## CoNiO3 [R3c]
DFT-HSE06 results
calculated band gap: 0.00 eV